| formula | case | functional | remark | E_a,app (from the gas-phase reactant) [eV] |
|---|---|---|---|---|
| elementary step HI_ad → H_ad + I_ad on the Rh(111) surface in the presence of 3.0 coadsorbed PF₃ per nm² | simulation cell of 1.01 nm² in the surface plane | r²SCAN+rVV10//rev-vdW-DF2 | the same calculation in rev-vdW-DF2 missed its lab check on clean surfaces' barriers; any barrier to entering the layer is left out; the saddle is mainly another motion than the bond's breaking; the slab's lower magnetic state isn't used | -0.97 |
| reaction MoCp2Cl2* → MoCp2Cl* + Cl* on Mo(110) precovered with 5.7 CH3 per nm² | simulation cell of 1.75 nm² in the surface plane | r²SCAN+rVV10//rev-vdW-DF2 | the same calculation in rev-vdW-DF2 missed its lab check on clean surfaces' barriers; any barrier to entering the layer is left out | -0.91 |